Relaxed structures from a DFT study of Sn on Zn's site near the interface of amorphous Al2O3 on amorphous InGaZn4O7

They can include metastable forms and reference structures, such as a clean host or a free molecule. Learned potentials proposed many of the starting structures, and made any amorphous part.

A periodic cell (Al52Ga11In11O155SnZn43, charge +2), relaxed in r2SCAN:
273
Lattice="11 0 0 0 11 0 0 0 25.5228" pbc="T T T"
Al 3.679 1.397 0.007
Zn 3.519 4.491 0.045
O 2.336 0.329 0.078
O 8.382 7.527 0.077
O 5.604 4.046 0.185
Al 10.796 4.309 0.348
Zn 5.005 8.469 0.285
Ga 6.633 0.361 0.474
In 7.246 5.728 0.631
Zn 1.978 7.147 0.63
O 7.098 9.649 0.566
Zn 10.06 7.126 0.932
O 3.198 8.852 0.864
Sn 8.529 2.515 1.147
O 2.881 5.646 1.439
O 5.875 7.175 1.474
O 3.946 1.981 1.658
O 10.121 1.629 1.902
O 6.887 1.423 1.973
O 7.623 3.992 2.123
O 10.791 4.321 2.147
O 0.614 7.36 2.119
In 7.663 8.368 2.158
In 5.547 3.201 2.352
O 8.624 6.465 2.352
Zn 4.315 6.509 2.466
Zn 10.686 10.862 2.545
Zn 1.292 5.547 2.658
Zn 3.078 9.416 2.751
O 9.521 9.339 2.903
O 1.612 10.774 2.945
Ga 2.951 1.137 2.976
Zn 0.177 2.669 3.299
O 4.737 4.851 3.349
O 6.946 9.709 3.554
O 4.211 10.923 3.622
In 8.916 4.875 3.708
O 3.886 7.94 3.728
Zn 10.643 7.884 3.699
Zn 6.204 0.604 3.776
O 2.065 2.528 3.796
O 5.281 2.372 4.336
O 1.896 5.552 4.517
Ga 8.673 10.206 4.475
O 10.299 0.356 4.595
Zn 5.508 8.752 4.571
O 10.189 3.457 4.828
In 3.324 3.88 4.798
Zn 5.856 5.578 4.799
O 9.839 6.425 5.02
O 6.708 7.243 4.953
O 0.935 8.508 5.015
Zn 1.012 10.485 4.973
O 7.474 4.548 5.13
Zn 2.605 7.399 5.118
O 7.672 0.622 5.181
Zn 4.272 0.374 5.619
In 0.348 4.913 5.839
O 9.006 8.947 5.792
Zn 9.414 1.677 5.881
Ga 8.24 7.233 5.875
O 2.394 0.233 6.115
O 4.678 4.681 6.099
O 5.343 9.807 6.13
In 6.39 3.102 6.194
O 1.877 3.626 6.65
In 10.744 8.088 6.771
Zn 6.81 0.043 6.92
O 3.231 7.875 6.876
O 5.272 1.444 6.96
Zn 1.565 1.682 7.016
O 8.059 2.166 7.265
Zn 2.556 9.666 7.431
O 10.722 1.582 7.532
O 0.579 6.244 7.455
O 8.757 7.125 7.679
Zn 5.13 8.697 7.717
O 0.671 9.572 7.728
Zn 4.805 5.294 7.931
O 6.342 4.15 8.168
Zn 2.41 6.819 8.243
Zn 9.659 2.867 8.512
Ga 2.104 3.837 8.533
O 5.66 6.97 8.459
O 6.776 9.859 8.504
Zn 4.263 1.104 8.561
Zn -0.001 0.041 8.733
Zn 7.415 5.73 8.773
O 3.893 10.169 8.781
O 2.607 2.084 8.852
Zn 6.979 2.484 8.913
O 3.23 5.159 9.077
Zn 10.398 5.703 9.059
In 8.321 8.658 9.198
O 8.881 4.51 9.26
O 0.539 4.036 9.45
O 9.53 10.24 9.766
O 5.679 1.428 9.937
O 2.455 7.698 9.903
O 8.609 2.105 10.112
O 1.23 0.014 10.269
O 10.507 7.185 10.267
Zn 5.773 10.364 10.256
O 7.599 7.107 10.371
Zn 5.586 7.285 10.385
In 2.893 9.616 10.66
Ga 8.617 0.465 10.931
In 2.195 1.73 11
Ga 8.472 3.719 11.125
Ga 1.139 7.285 11.094
Zn 3.506 5.163 11.192
O 4.836 8.881 11.216
O 6.637 3.931 11.301
Ga 5.419 2.518 11.402
Zn 0.491 4.397 11.418
Zn 10.839 10.015 11.438
O 3.721 3.234 11.471
O 7.255 10.43 11.461
O 3.6 0.329 11.739
Zn 9.033 6.978 11.719
O 9.665 4.964 11.805
O 4.989 6.175 11.913
O 1.263 8.852 12.047
O 1.757 5.783 12.061
O 9.87 0.465 12.247
O 0.776 2.669 12.201
O 9.468 8.665 12.636
Zn 6.487 5.311 12.766
O 8.47 2.651 12.867
Zn 4.763 7.87 12.968
O 5.67 1.64 13.107
Zn 7.822 9.562 13.084
Ga 10.216 2.037 13.195
Al 4.178 0.51 13.379
O 8.027 6.243 13.57
Zn 0.067 8.586 13.701
Zn 9.695 5.31 13.776
O 3.044 7.522 13.868
Al 2.043 6.058 14.028
Ga 7.139 2.429 14.11
Zn 4.334 3.246 14.066
O 6.371 8.308 14.094
O 3.227 1.63 14.237
Zn 1.619 2.659 14.16
O 2.742 4.403 14.225
O 0.248 6.66 14.211
O 6.204 4.075 14.318
O 4.259 9.96 14.3
O 10.496 3.729 14.382
O 0.216 1.279 14.493
O 7.224 10.628 14.611
O 1.273 9.63 14.845
Al 2.887 8.906 14.939
Al 7.586 7.286 14.962
Al 5.809 9.737 15.247
Al 0.385 10.986 15.584
O 7.813 1.878 15.755
O 9.07 7.787 15.815
Al 8.151 0.17 15.972
O 4.354 5.662 16.001
O 1.835 5.986 15.979
Al 0.19 6.68 16.041
O 9.727 10.392 15.951
O 4.601 3.215 16.133
Al 10.746 3.736 16.102
Al 2.966 4.407 16.139
Al 5.905 4.753 16.05
O 6.84 6.343 16.224
O 1.488 3.232 16.252
O 5.319 0.124 16.539
O 10.109 5.386 16.586
O 3.205 8.374 16.581
O 6.388 8.866 16.691
O 7.392 4.125 16.986
Al 9.738 8.928 16.953
O 0.894 0.501 17.111
Al 4.84 1.753 17.083
O 0.341 8.159 17.051
O 9.846 2.828 17.248
Al 3.514 6.459 17.391
Al 1.605 1.979 17.53
Al 7.955 2.501 17.526
Al 8.543 5.347 17.531
O 7.733 10.998 17.714
Al 6.417 7.422 17.791
Al 1.93 8.594 17.815
O 3.282 1.52 17.913
O 3.062 4.689 17.926
Al 6.075 10.209 17.955
O 6.162 2.299 18.195
O 5.027 6.499 18.424
O 7.777 6.569 18.576
O 2.434 7.147 18.627
O 9.45 9.373 18.654
O 2.252 9.973 18.819
O 1.082 2.918 18.933
O 8.777 1.862 19.11
Al 10.185 3.039 19.096
O 9.163 4.539 19.097
O 5.935 8.785 19.061
Al 8.93 0.091 19.218
Al 3.326 0.313 19.201
O 5.084 0.108 19.297
Al 2.479 4.154 19.474
Al 5.742 3.051 19.712
Al 9.983 8.436 20.039
O 3.94 3.081 20.094
O 6.445 4.647 20.077
O 1.107 5.26 20.106
Al 5.159 5.87 20.063
O 0.708 8.341 20.068
O 10.681 0.191 20.232
Al 8.167 5.574 20.152
Al 1.993 6.93 20.334
Al 1.196 10.07 20.362
O 9.315 6.936 20.494
Al 4.97 8.596 20.537
O 7.748 10.727 20.545
O 3.53 5.554 20.648
O 2.435 0.417 20.732
Al 6.091 0.275 20.817
O 10.513 2.979 20.958
O 3.251 8.302 21
O 5.906 2.007 21.146
O 5.791 7.114 21.168
Al 0.535 4.318 21.449
Al 10.731 1.359 21.613
O 9.575 9.138 21.64
O 5.256 9.934 21.635
Al 4.239 2.58 21.816
O 2.153 3.698 22.052
O 8.39 5.474 22.073
O 1.78 6.627 22.189
Al 9.031 7.229 22.214
O 1.045 9.911 22.25
Al 8.387 10.357 22.209
Al 2.381 0.207 22.497
O 9.227 1.05 22.494
Al 3.247 5.327 22.501
O 3.95 1.091 22.751
O 4.681 4.063 22.762
Al 2.879 8.054 22.784
O 1.066 1.474 22.95
O 7.594 7.953 22.901
O 6.817 0.225 22.966
O 10.753 4.709 23.03
Al 5.932 7.216 23.012
O 4.16 6.827 23.194
Al 8.957 4.44 23.347
O 10.412 7.449 23.331
Al 10.645 9.27 23.328
Al 7.83 1.596 23.395
O 7.492 3.316 23.377
Al 5.06 10.521 23.357
O 3.269 9.796 23.514
Al 0.792 6.326 23.734
Al 1.718 3.227 23.774
Al 5.991 4.211 23.919
O 8.961 9.866 23.887
O 2.232 5.058 24.092
O 6.535 5.859 24.103
O 5.753 8.829 24.098
O 1.844 7.879 24.354
Al 7.701 8.801 24.517
O 3.176 2.799 24.691
O 0.392 9.979 24.847
O 5.086 0.419 25.05
Zn 0.534 0.933 24.971
Al 2.168 9.626 25.043
O 0.5 2.909 25.103
O 8.001 1.368 25.152
O 9.061 4.194 25.288
O 0.221 5.932 25.43

A periodic cell (Al52Ga11In11O155SnZn43, charge +2), relaxed in HSE06:
273
Lattice="11 0 0 0 11 0 0 0 25.5228" pbc="T T T"
O 2.326 0.303 0.061
O 5.701 4.104 0.095
Zn 2.231 6.748 0.21
Zn 5.018 8.456 0.279
Ga 6.793 0.682 0.533
O 7.199 9.915 0.526
In 7.204 5.618 0.569
Sn 9.515 3.004 0.739
Zn 3.838 4.033 0.724
O 3.201 8.741 0.848
Al 10.209 5.984 1.317
O 5.954 7.176 1.409
O 2.937 5.561 1.5
O 3.992 2.089 1.642
O 10.399 1.566 1.845
O 7.947 3.71 1.929
In 7.826 8.392 1.912
O 10.596 4.367 2.009
O 8.62 6.323 2.146
Zn 10.9 10.762 2.178
O 6.752 1.21 2.255
Zn 4.448 6.42 2.441
O 0.307 6.89 2.398
Zn 1.427 5.348 2.714
Zn 3.203 9.305 2.735
O 9.648 9.407 2.703
In 6.047 3.024 2.846
Ga 3.078 1.123 2.933
O 1.726 10.686 2.905
O 4.832 4.692 3.259
O 4.273 10.803 3.518
Zn 0.131 2.121 3.588
In 8.937 4.564 3.629
O 7.113 9.294 3.603
Zn 6.238 0.063 3.671
O 3.984 7.793 3.748
O 2.058 2.402 3.793
Zn 10.621 7.919 3.779
Ga 8.84 10.143 4.339
O 10.398 0.343 4.615
O 4.909 2.215 4.59
O 7.176 3.934 4.573
O 1.962 5.403 4.577
Zn 5.619 8.483 4.657
In 3.334 3.723 4.817
Zn 5.872 5.432 4.778
O 10.212 3.284 4.854
Zn 1.143 10.418 4.869
O 1.057 8.431 5.019
O 9.652 5.982 5.08
Zn 2.679 7.273 5.13
O 7.707 0.344 5.194
O 9.341 8.643 5.344
O 6.685 6.99 5.393
Zn 4.338 0.437 5.561
In 0.344 4.796 5.817
Zn 9.395 1.562 5.941
Ga 8.386 7.123 5.887
O 2.463 0.202 6.092
O 4.676 4.62 6.097
O 5.277 9.715 6.066
In 6.29 3.003 6.268
O 1.852 3.531 6.675
In 10.887 8.086 6.805
O 3.268 7.79 6.909
Zn 6.765 10.828 6.874
Zn 1.543 1.59 7.01
O 5.393 1.294 7.107
O 8.092 2.261 7.209
O 0.599 6.181 7.409
Zn 2.659 9.638 7.378
O 10.714 1.524 7.582
O 8.985 7.334 7.652
Zn 5.144 8.568 7.694
O 0.77 9.576 7.742
Zn 4.743 5.224 7.925
O 6.255 4.033 8.205
Zn 2.395 6.768 8.275
Zn 9.664 2.873 8.524
Ga 2.042 3.772 8.543
O 5.632 6.852 8.537
O 6.769 9.703 8.485
Zn 4.232 1.058 8.615
O 3.91 10.117 8.829
Zn 0.03 10.995 8.771
O 2.579 2.038 8.898
Zn 6.967 2.343 8.871
Zn 7.241 5.596 8.971
Zn 10.336 5.73 8.999
O 3.174 5.091 9.087
O 8.827 4.529 9.258
In 8.349 8.61 9.254
O 0.459 4.016 9.418
O 9.522 10.22 9.764
O 2.425 7.674 9.921
O 5.669 1.379 9.984
O 8.583 2.091 10.104
Zn 5.747 10.305 10.238
O 10.481 7.15 10.286
O 1.223 10.991 10.325
O 7.569 7.083 10.4
Zn 5.542 7.286 10.436
In 2.865 9.591 10.676
Ga 8.603 0.443 10.913
In 2.181 1.702 11.047
Ga 8.435 3.692 11.13
Ga 1.109 7.266 11.105
Zn 3.47 5.132 11.219
O 6.608 3.928 11.305
O 4.795 8.866 11.259
Ga 5.401 2.498 11.413
Zn 0.438 4.386 11.39
O 7.256 10.378 11.415
O 3.704 3.206 11.49
Zn 10.816 10.009 11.467
Zn 9.008 6.961 11.745
O 3.561 0.299 11.78
O 9.618 4.934 11.818
O 4.944 6.159 11.95
O 1.714 5.761 12.067
O 1.23 8.825 12.057
O 9.831 0.467 12.242
O 0.742 2.667 12.195
O 9.437 8.664 12.644
Zn 6.454 5.299 12.784
O 8.43 2.636 12.873
Zn 4.719 7.859 13.008
O 5.632 1.645 13.13
Zn 7.791 9.579 13.087
Ga 10.183 2.033 13.191
Al 4.138 0.509 13.41
O 7.989 6.244 13.584
Zn 0.04 8.568 13.708
Zn 9.653 5.293 13.787
O 2.995 7.525 13.895
Al 1.996 6.058 14.038
Ga 7.101 2.439 14.124
Zn 4.299 3.243 14.089
O 6.345 8.333 14.109
O 3.185 1.638 14.245
Zn 1.575 2.669 14.17
O 2.711 4.411 14.232
O 0.2 6.649 14.213
O 6.17 4.081 14.335
O 10.445 3.712 14.4
O 4.218 9.967 14.351
O 0.188 1.267 14.475
O 7.192 10.663 14.612
O 1.232 9.623 14.86
Al 7.55 7.295 14.967
Al 2.843 8.9 14.979
Al 5.789 9.764 15.254
Al 0.345 10.986 15.573
O 7.76 1.916 15.776
O 9.035 7.8 15.804
O 9.676 10.415 15.936
Al 8.11 0.214 15.976
O 4.314 5.681 16.001
O 1.777 5.982 15.971
Al 0.141 6.686 16.04
O 4.575 3.238 16.146
Al 10.695 3.75 16.115
Al 2.923 4.435 16.13
Al 5.865 4.772 16.064
O 1.44 3.248 16.246
O 6.781 6.373 16.226
O 5.302 0.174 16.556
O 10.058 5.4 16.589
O 3.139 8.35 16.616
O 6.385 8.917 16.701
Al 9.695 8.95 16.927
O 7.341 4.15 17.015
O 0.849 0.513 17.092
Al 4.818 1.798 17.12
O 0.283 8.161 17.053
O 9.78 2.88 17.275
Al 3.493 6.49 17.387
Al 1.56 1.982 17.502
Al 7.893 2.521 17.571
Al 8.508 5.351 17.556
O 7.696 0.104 17.723
Al 6.383 7.462 17.795
O 3.242 1.57 17.921
O 3.04 4.703 17.91
Al 1.855 8.569 17.869
Al 6.066 10.256 17.956
O 6.086 2.376 18.28
O 4.985 6.561 18.441
O 7.735 6.595 18.563
O 2.381 7.104 18.622
O 9.395 9.451 18.609
O 2.253 10.007 18.764
O 1.021 2.931 18.885
O 8.759 1.913 19.15
Al 10.145 3.1 19.118
O 9.132 4.604 19.14
O 5.942 8.844 19.064
Al 8.887 0.146 19.218
Al 3.312 0.335 19.171
O 5.056 0.139 19.278
Al 2.378 4.118 19.384
Al 5.609 3.157 19.784
O 0.703 8.385 19.937
Al 9.987 8.541 19.974
O 6.371 4.736 20.123
Al 5.122 5.995 20.11
O 10.714 0.204 20.213
O 3.788 3.184 20.157
O 1.15 5.212 20.157
Al 8.128 5.673 20.16
Al 2.049 6.907 20.336
Al 1.251 10.077 20.313
O 9.24 7.095 20.448
O 7.675 10.825 20.539
Al 4.989 8.733 20.555
O 2.482 0.414 20.723
Al 6.024 0.408 20.789
O 3.532 5.686 20.758
O 3.266 8.4 20.914
O 10.544 3.024 20.964
O 5.727 2.09 21.193
O 5.792 7.247 21.18
Al 0.57 4.319 21.529
Al 10.672 1.385 21.57
O 9.588 9.313 21.557
O 5.244 10.089 21.679
Al 4.011 2.726 21.916
O 8.353 5.666 22.056
O 1.733 6.728 22.149
Al 8.929 7.41 22.148
O 1.245 9.674 22.179
Al 8.327 10.485 22.197
O 2.08 3.683 22.321
O 9.149 1.154 22.414
Al 2.409 0.207 22.483
Al 3.237 5.502 22.605
Al 2.776 8.242 22.679
O 4.584 4.178 22.833
O 7.547 8.238 22.825
O 0.899 1.122 22.854
O 3.835 1.238 22.889
O 10.737 4.902 23.008
Al 5.894 7.386 23.016
O 6.862 0.334 23.099
Al 10.684 9.434 23.076
O 4.106 7.03 23.19
O 10.356 7.634 23.236
O 7.532 3.466 23.34
Al 8.931 4.689 23.376
Al 5.089 10.676 23.437
Al 7.898 1.741 23.492
O 3.309 9.896 23.537
Al 0.687 6.461 23.653
O 9.059 9.995 23.833
Al 5.993 4.345 23.859
O 6.501 6.017 24.028
Al 1.545 3.618 24.101
O 5.752 8.967 24.143
O 2.101 5.327 24.195
O 1.852 7.975 24.269
Al 7.643 9.073 24.475
Zn 0.584 0.947 24.839
O 0.082 2.83 24.901
O 0.366 9.872 24.882
O 2.896 2.914 24.954
O 5.167 0.618 25.087
Al 2.231 9.586 25.057
O 8.997 4.773 25.192
O 8.196 1.693 25.255
Zn 10.276 8.286 25.316
O 0.12 6.504 25.434
Al 3.648 1.44 25.502
O 8.431 7.787 25.495

A periodic cell (Al52Ga11In11O155SnZn43, charge +1, net moment 1 μB), relaxed in HSE06:
273
Lattice="11 0 0 0 11 0 0 0 25.5228" pbc="T T T"
Al 3.63 1.352 0.015
Zn 3.545 4.397 0.019
Zn 0.614 1.3 0.113
O 5.487 3.849 0.153
O 8.569 7.772 0.16
Al 10.719 4.589 0.311
Zn 2.244 6.968 0.342
Zn 5.083 8.588 0.343
Zn 10.533 7.927 0.432
Ga 6.614 0.469 0.464
In 7.566 5.894 0.637
O 7.031 9.733 0.556
O 3.208 8.814 0.746
Sn 8.667 2.438 1.32
O 2.999 5.619 1.419
O 6.008 7.215 1.445
O 3.994 1.842 1.683
O 10.539 1.46 1.814
O 6.978 1.406 2.025
O 7.617 4.11 2.069
O 10.897 4.465 2.089
O 0.868 7.617 2.09
In 7.76 8.474 2.114
In 5.598 3.233 2.296
Zn 4.449 6.526 2.407
O 8.685 6.606 2.534
Zn 1.36 5.72 2.564
Zn 2.391 8.904 2.59
Zn 10.821 10.826 2.854
O 9.546 9.365 2.953
O 1.75 10.684 2.992
Ga 3.08 0.969 3.062
Zn 0.36 2.81 3.165
O 4.762 4.872 3.377
Zn 10.5 7.703 3.555
O 3.796 7.935 3.63
O 6.964 9.632 3.615
In 8.906 4.882 3.679
O 2.204 2.47 3.787
O 4.463 0.081 3.853
Zn 6.378 0.684 3.881
O 5.794 2.554 4.308
Zn 5.305 8.957 4.445
O 1.889 5.519 4.463
O 10.194 3.435 4.648
Ga 8.655 10.012 4.595
In 3.296 3.934 4.75
O 10.289 0.164 4.794
Zn 5.713 5.704 4.875
O 0.88 8.385 4.894
O 9.932 6.321 5.04
Zn 2.581 7.376 5.086
O 7.559 5.055 5.307
O 7.707 0.407 5.399
Zn 0.939 10.296 5.399
O 6.309 7.378 5.549
Zn 4.266 0.467 5.741
In 0.329 4.854 5.763
O 8.9 8.633 5.775
Ga 8.079 6.893 5.935
Zn 9.416 1.506 5.986
O 4.637 4.587 6.118
O 2.421 0.238 6.226
In 6.481 3.218 6.195
O 5.094 9.747 6.203
In 10.692 7.921 6.638
O 1.804 3.612 6.652
O 3.235 7.753 6.856
Zn 6.636 10.803 6.935
O 5.384 1.469 7.008
Zn 1.545 1.672 7.073
O 8.216 2.472 7.168
Zn 5.322 8.15 7.257
O 0.549 6.161 7.443
O 0.709 9.512 7.438
Zn 2.781 9.601 7.482
O 10.721 1.481 7.606
O 8.741 6.947 7.737
Zn 4.702 5.107 8.006
O 6.28 4.053 8.197
Zn 2.332 6.796 8.243
Ga 1.978 3.857 8.529
O 5.605 6.761 8.543
O 6.755 9.635 8.461
Zn 4.262 1.205 8.583
Zn 9.728 2.871 8.576
Zn 0.042 10.845 8.672
Zn 7.024 2.391 8.83
O 2.573 2.143 8.882
Zn 7.318 5.64 8.867
O 3.842 10.327 8.938
Zn 10.253 5.727 8.999
O 3.117 5.142 9.116
In 8.327 8.534 9.186
O 0.406 4.012 9.426
O 8.797 4.479 9.361
O 9.515 10.143 9.711
O 2.332 7.779 9.841
O 5.705 1.416 9.937
O 8.582 2.055 10.096
Zn 5.704 10.252 10.108
O 10.452 7.148 10.283
O 1.182 10.98 10.263
O 7.542 7.09 10.431
Zn 5.532 7.282 10.41
In 2.856 9.626 10.71
Ga 8.577 0.386 10.845
In 2.156 1.703 10.982
Ga 8.435 3.687 11.133
Ga 1.095 7.281 11.074
O 4.764 8.848 11.246
Zn 3.476 5.108 11.26
Ga 5.413 2.479 11.401
O 6.614 3.901 11.361
Zn 0.421 4.406 11.405
Zn 10.796 9.988 11.428
O 7.198 10.372 11.365
O 3.71 3.186 11.479
O 3.496 0.33 11.82
Zn 8.989 6.961 11.753
O 9.615 4.943 11.856
O 1.717 5.784 12.049
O 4.952 6.148 11.953
O 1.212 8.826 12.058
O 9.799 0.439 12.193
O 0.741 2.662 12.162
O 9.423 8.66 12.66
Zn 6.474 5.303 12.79
O 8.468 2.644 12.897
Zn 4.739 7.857 12.989
Zn 7.76 9.586 13.037
O 5.64 1.637 13.133
Ga 10.2 1.99 13.143
Al 4.128 0.541 13.423
O 8.006 6.242 13.619
Zn 0.033 8.583 13.712
Zn 9.675 5.292 13.812
O 3.017 7.541 13.89
Al 2.021 6.08 14.047
Ga 7.122 2.424 14.121
Zn 4.32 3.258 14.099
O 6.349 8.329 14.106
Zn 1.579 2.695 14.158
O 2.736 4.437 14.236
O 0.238 6.671 14.245
O 3.2 1.669 14.292
O 6.191 4.069 14.346
O 4.234 9.991 14.336
O 0.21 1.256 14.433
O 10.541 3.735 14.398
O 7.218 10.641 14.613
O 1.248 9.636 14.855
Al 7.569 7.317 14.98
Al 2.865 8.929 14.952
Al 5.795 9.763 15.251
Al 0.376 0.009 15.571
O 7.803 1.888 15.771
O 9.037 7.832 15.848
Al 8.133 0.181 15.983
O 4.352 5.689 16.018
O 1.837 6.012 16.003
O 9.721 10.426 15.963
Al 10.763 3.777 16.114
Al 5.899 4.773 16.064
Al 0.201 6.706 16.069
O 4.595 3.245 16.17
Al 2.969 4.437 16.155
O 6.825 6.369 16.239
O 1.497 3.265 16.267
O 5.332 0.162 16.553
O 10.104 5.422 16.588
O 3.189 8.416 16.595
O 6.354 8.893 16.696
O 7.393 4.152 16.984
Al 9.735 8.966 16.965
O 0.906 0.546 17.076
Al 4.842 1.779 17.114
O 0.332 8.188 17.071
O 9.852 2.877 17.248
Al 3.506 6.492 17.404
Al 1.617 2.007 17.536
Al 7.965 2.536 17.525
Al 8.54 5.371 17.534
O 7.736 0.001 17.725
Al 6.418 7.454 17.794
Al 1.924 8.649 17.824
O 3.284 1.536 17.942
O 3.074 4.725 17.94
Al 6.08 10.237 17.962
O 6.17 2.328 18.212
O 5.016 6.567 18.442
O 7.773 6.594 18.573
O 2.413 7.193 18.621
O 9.485 9.426 18.666
O 2.21 10.029 18.839
O 1.092 2.941 18.934
O 8.791 1.892 19.086
Al 10.193 3.075 19.095
O 9.162 4.573 19.093
O 5.993 8.822 19.076
Al 8.938 0.132 19.225
Al 3.318 0.336 19.239
O 5.077 0.124 19.306
Al 2.506 4.18 19.487
Al 5.741 3.091 19.72
O 3.946 3.096 20.112
O 6.446 4.684 20.061
O 1.132 5.293 20.067
Al 8.176 5.621 20.143
Al 5.185 5.923 20.074
Al 10.005 8.492 20.052
O 0.729 8.404 20.152
O 10.674 0.245 20.26
Al 2.02 6.954 20.322
Al 1.177 10.139 20.413
O 9.338 6.983 20.462
O 7.754 10.801 20.547
O 3.568 5.564 20.637
Al 5.041 8.63 20.552
Al 6.097 0.326 20.816
O 2.446 0.415 20.784
O 10.519 3.032 20.942
O 3.317 8.318 20.966
O 5.912 2.048 21.148
O 5.852 7.149 21.187
Al 0.555 4.366 21.413
Al 10.743 1.426 21.648
O 9.518 9.176 21.634
O 5.299 9.978 21.64
Al 4.265 2.615 21.84
O 2.166 3.761 22.038
O 8.361 5.551 22.027
O 1.833 6.629 22.129
Al 9.027 7.297 22.177
Al 8.409 10.474 22.206
O 0.951 10.066 22.354
O 9.222 1.131 22.492
Al 3.271 5.324 22.493
Al 2.345 0.309 22.569
Al 2.98 8.052 22.727
O 3.952 1.143 22.777
O 4.698 4.066 22.82
O 1.056 1.604 22.93
O 6.834 0.299 22.995
O 10.771 4.814 22.964
O 7.633 7.927 23.004
Al 5.973 7.213 23.066
O 4.212 6.811 23.16
Al 8.95 4.587 23.334
O 10.431 7.491 23.265
Al 7.859 1.675 23.441
O 7.537 3.393 23.397
Al 10.621 9.303 23.354
Al 5.06 10.55 23.354
O 3.267 9.825 23.459
Al 0.815 6.362 23.637
Al 1.63 3.26 23.748
O 8.973 9.95 23.877
Al 6.016 4.222 24.003
O 2.262 5.086 24.081
O 5.76 8.863 24.082
O 6.527 5.879 24.225
O 1.934 7.861 24.198
Al 7.707 8.894 24.529
O 2.975 2.733 24.776
Al 2.134 9.553 24.973
O 5.048 0.411 25.055
O 0.364 3.14 25.071
O 0.309 9.546 25.065
O 7.993 1.472 25.196
O 9.058 4.683 25.151
O 0.331 6.163 25.405
O 2.219 0.294 25.462
